- reaction Ru(Me-amd)2(CO)2* + H* → Ru(Me-amd)(CO)2* + HMe-amd* on Ru(10-15) precovered with 11.8 H per nm², 1.69 nm² cell, HMe-amd: N,N'-dimethylacetamidine, Me-amd: N,N'-dimethylacetamidinate: RPBE//rev-vdW-DF2 (remark: an adsorbed state may be short-lived; the barrier may be far too high, as the path may not begin at the reactant's lowest pose; the barrier may be too low, as DFT didn't follow the whole path; DFT didn't follow the whole path) reaction barrier referenced to the separately adsorbed reactants 2.06 eV
- cubic RuTi (Pm-3m), vacancy-mediated Sb diffusion, Ru-substitutional, in a pair with V_Ru, rich limits at Δμi = 0 or zero vacancy formation energy, whichever is reached first, without other compounds: PBEsol on r²SCAN geometries (remark: the same calculation in r2SCAN missed its lab check; a structure wasn't relaxed in its final electronic state; an upper bound; diffusion in real samples may be far faster) Ru-rich activation energy for diffusion via equilibrium vacancies 6.66 eV, Ti-rich activation energy for diffusion via equilibrium vacancies 5.15 eV
- a Se vacancy near the interface of amorphous Al2O3 on monolayer WSe2, 1.6 Å into the monolayer WSe2 from interface 1: r²SCAN+rVV10 (remark: one site in one model; one charge is only metastable; includes a wider rearrangement of the stack; the same calculation in HSE06 missed its lab check) CTL (-1/-2) referenced to the VBM of single-layer WSe2 1.67 eV
- clean C54 TiSi2(001) surface, F atom (bonded to Ti; one of 2 alike) of intact adsorbed TiF4, 0.64 nm⁻² coverage: RPBE ΔSCF on r²SCAN+rVV10 geometries (remark: not checked against measurements; the thin slab distorts; the surface is metastable, as it has a lower form) F 1s BE shift (after adding the work function of the surface without adsorbates, reference: F attached to Ti in TiF4 vapor) -5.04 eV
- bare Ni(111) surface, ordered monolayer of the carboxylic acid C13H26O2 (R-COOH → RCOO* + ½ H2, R = dodecyl), areal density 4.81 nm⁻², 1-molecule supercell: optB88-vdW on rev-vdW-DF2 geometries (remark: not checked against measurements; noisy by about 0.05 eV) bare-substrate work function 5.39 eV
- hexagonal 2H-MoSe2 (P63/mmc) with Mo sites 4.17% occupied by Tc (6.7×10²⁰ dopants/cm³), bulk layered crystal, periodic neutral dopants, undoped r2SCAN+rVV10 lattice, site symmetry mm2, no SOC: r²SCAN on r²SCAN+rVV10 geometries (remark: not checked against measurements; another form is close in energy, and other methods may prefer it) total magnetization per dopant atom 1 μ_B, local magnetic moment of Tc 0.50 μ_B, contribution of Tc's neighbours to the magnetic moment 0.06 μ_B
- 4H-SiC, Ga–Ti complex (Ga_Si–Ti_Si), 4H polytype, charge 0, spin 1/2, on the hexagonal site of Si and the quasi-cubic site of Si, about Cs symmetry, nucleus: Si with 4 C at 1.86 to 1.89 Å, 1.86 Å from the atom with the most spin, mean of 2 alike: hybrid DFT (HSE06) (remark: probably depends on the cell's size; the isotropic part lacks core polarization) ²⁹Si principal hyperfine coupling constant (smallest in magnitude) 11.3 MHz, ²⁹Si A-tensor principal component of second-largest magnitude 11.6 MHz, ²⁹Si HF tensor principal value Aii (largest in magnitude) 12.0 MHz
- α-cristobalite SiO2(101) with 4.9 single silanols per nm², band of the O-H stretch of weakly hydrogen-bonded OH bonded to Si (the highest in wavenumber of 3 such; 2 modes per cell) at the reacting site after the step Zr-O-H* + HfCl4 → Zr-O-HfCl3* + HCl (earlier: ZrCl4 binds at O-H and loses Cl as HCl, then H2O replaces the grafted group's Cl with OH, releasing HCl (three times)), 1.6 nm² cell: DFT-PBEsol (remark: the product may have lower forms) average length of the bonds undergoing the stretching vibration 0.978 Å
- cubic ordered Ga0.25Al0.75P (P-43m), Cl interstitial defect (Cl_i), alloy with ordered site occupancies, growth conditions best suited to forming the defect, μ_Cl − μ_Cl(elemental) = -1.88 eV: r²SCAN with HSE06 band edges (remark: a lower state may be missing; not checked against measurements) formation energy E_f of the defect with charge +1 for a Fermi level at the top of the valence band 2.92 eV, formation energy E_f of the defect with charge -1 for a Fermi level at the top of the valence band 5.69 eV, formation energy with the Fermi level at midgap 4.07 eV
- Al/Sc-terminated Al3Sc(111) with one Al atom 2.5 Å below the surface replaced by Rh: RPBE on rescaled rev-vdW-DF2 geometries (remark: the same calculation in rev-vdW-DF2 missed its lab check on pure metals) substitution energy of Rh for Al relative to bulk Rh and bulk Al -0.80 eV, ΔE_seg (this site minus the equivalent site at 4.9 Å depth) 0.14 eV
- alpha-quartz GeO2 (P3121), F on O's site next to F on O's site, in its lowest form at each charge: hybrid DFT (HSE06) (remark: the pair may not be bound; its two charges lie on unlike sites or axes; not checked against measurements) ε(+2/0) − Ev 3.14 eV
- cubic NiAl (Pm-3m), randomly distributed substitutional Zr on Al sites, concentration 24% on the aluminum sublattice, 11.8 per 100 sites overall: LDA on PBEsol geometries Fermi-level DOS per atom 0.52 states/(eV atom)
- amorphous In-Zn mixed oxide with a molar In-to-Zn ratio of 1:3, O atom (bonded to 1 In and 3 Zn; 2.77 Å from the defect) at an O vacancy (charge 0; the missing O was bonded to 4 Zn; nearest metals Zn at 1.2 Å, Zn at 1.5 Å, Zn at 2.6 Å, Zn at 3.0 Å and Zn at 3.0 Å): DFT (r2SCAN) (remark: such values missed their lab check; a learned potential made the glass; it may ionize in a larger cell; includes a lasting rearrangement of the glass) nuclear quadrupole coupling constant C_Q of ¹⁷O 2.80 MHz, EFG tensor asymmetry 0.33
- non-crystalline In–Ga–Zn oxide with [In]:[Ga]:[Zn] = 2:3:1, O atom (neighbours Ga at 1.87 Å (which has 5 O), Ga at 1.92 Å (5 O), Ga at 2.06 Å (5 O), Ga at 2.14 Å (5 O)), non-defective cell, melt-quench realization 3, spectrum broadened by 1 eV, photon energies calibrated using the experimental ZnO peak: r²SCAN with half a core hole (remark: such values missed their lab check; a learned potential made the glass) O K-edge absorption onset at a cross section of 0.25 Mb 533.46 eV, absorption-weighted mean photon energy ⟨E⟩ at the O K edge from 528 to 548 eV 539.60 eV, photon energy of the 1st of 3 absorption maxima at the oxygen K edge 535.4 eV, absorption peak position E_peak at the O K edge (peak 2 of 3) 538.3 eV, energy of the 3rd of 3 peaks in the O K-edge XAS spectrum 541.4 eV
- amorphous In-Ga-Zn oxide (In:Ga:Zn = 4:1:1), O atom (bonded to 4 In at 2.11 to 2.50 Å), defect-free, quenched sample 6: LAK on r²SCAN geometries (remark: such values missed their lab check; a learned potential made the glass) nuclear quadrupole coupling constant C_Q of ¹⁷O 1.70 MHz
- an antiparallel bilayer of MgBr2 on SnSe2 in AbC AcB stacking, sites lettered from the bottom, anions in capitals, strained to a common lattice: DFT (LDA) (remark: not checked against measurements) interlayer spacing d (between the facing atomic planes) 3.096 Å, out-of-plane potential difference (top minus bottom, in vacuum) 174.9 mV, interlayer shear phonon frequency with the layers treated as rigid 14.8 1/cm, rigid-layer breathing mode frequency 29.4 1/cm
- amorphous In-Zn mixed oxide with a molar In-to-Zn ratio of 5:1, O atom (bonded to 3 In and 1 Zn; 2.93 Å from the defect) at an O vacancy holding two H (charge +2; as one H on metal and a hydroxyl; the missing O was bonded to 2 In and 1 Zn; nearest metals Zn at 1.8 Å, In at 2.2 Å, In at 2.5 Å, In at 3.4 Å and In at 3.4 Å): DFT (r2SCAN) (remark: such values missed their lab check; a learned potential made the glass) nuclear quadrupole coupling constant C_Q of ¹⁷O -1.62 MHz, EFG tensor asymmetry 0.71
- amorphous Si2N2O surface with 1.7 NH2/nm², 3.4 OH/nm² and 3.4 NH/nm², etch step (*N)(*O)2Si(NH2) + HF(g) + NH3(g) → (*N)(*O)SiF(NH2) + *OH + NH3(g) (HF breaking the Si-O back bond, with NH3 as the proton's relay), 1.18 nm² slab cell, reaction at the Si with starting bonds of 1.63 and 1.64 Å to O and 1.71 and 1.72 Å to N, of which the 1.63 Å one is cleaved: r²SCAN+rVV10 (remark: this method missed its lab check on barriers; a higher saddle may lie on the way; its edge-sharing tetrahedra may be unusually reactive; one patch of a glass that a learned potential made; one site of one small amorphous model; the saddle covers only a later part of the step; the saddle covers only part of the step; the surface is metastable, as it has a lower form) reverse activation energy relative to the adsorbed products 0.60 eV
- Si, C–Te complex (C_Si–Te_Si), lowest-energy configuration for each charge state: DD-r²SCAN lowest principal value of the force dipole tensor at defect charge q = +1, Fermi level at the top of the valence band (positive when it dilates the crystal) -8.7 eV, middle principal elastic dipole moment at charge +1, Fermi level at VBM (sign convention: positive expands the crystal) -8.7 eV, largest principal value of the elastic dipole tensor in charge state +1 with the Fermi level at the VBM (positive for lattice expansion) 7.5 eV
- zinc-blende ZnS (F-43m), P on S's site, charge +3: DFT (r2SCAN) (remark: such values missed their lab check, which had only other elements) sulfur 2p initial-state core-level shift (CLS) in binding energy with respect to the pristine crystal, for the one atom with the lower value among 2 inequivalent types 3.7 Å from the center of the defect 0.77 eV, S 2p BE shift vs. defect-free bulk in the initial-state approximation (single atom 3.7 Å from the defect centre, higher-valued of 2 environments at this distance) 1.14 eV, S 2p binding energy shift relative to defect-free bulk in the initial-state approximation (single atom 3.8 Å from the defect centre) 0.90 eV, Zn 2p binding energy shift relative to defect-free bulk in the initial-state approximation (single atom 3.9 Å from the defect centre) 1.40 eV, S 2p binding energy shift relative to defect-free bulk in the initial-state approximation (single atom 3.9 Å from the defect centre) 0.98 eV, S 2p binding energy shift relative to defect-free bulk in the initial-state approximation (single atom 4.0 Å from the defect centre) 1.24 eV
- baddeleyite-type HfO2, C–Mg complex (C_O–Mg_Hf), charge -2, on the O site with 3 Hf at 2.04 to 2.14 Å, atom: Hf with 6 O at 2.13 to 2.19 Å and 1 C at 2.15 Å, 2.1 Å from the defect: HSE06 ΔSCF on r²SCAN geometries (remark: such values missed their lab check, which had only other elements; the frozen core may make Hf's shifts 10 to 20% too large) ΔBE(Hf 4f) vs. defect-free bulk -1.25 eV
- homogeneous gas reaction TiF4 + SiHCl → Ti(SiHClF)F3 (bond insertion): PW6B95-D3(BJ)//ωB97X-D3(BJ) (remark: the same calculation in ωB97M-V missed its lab check on transition metals' reaction enthalpies) 298 K reaction enthalpy -125.6 kJ mol⁻¹
- antipolar orthorhombic (Pbca) HfO2 with Ho on 12.5% of the cation sites and compensating vacancies on 3.12% of the O sites, stress-free, one quasi-random Hf28Ho4O62 cell: DFT-PBEsol (remark: not checked against measurements) relative energy with respect to the ferroelectric Pca2_1 phase -2.9 meV per formula unit
- bixbyite In2O3, Te substitutional on O (Te_O), total spin moment of 0 μB in the +6 charge state and 1 μB in the +5 charge state, with a metastable structure in the +6 charge state: HISS (remark: it has rearranged away from the named sites; a lower state was found; one charge is never the lowest (negative U); an unsure charge correction; the host also self-traps holes; such values missed their lab check) vertical PL energy, valence band hole captured by the defect at q = +5 0.11 eV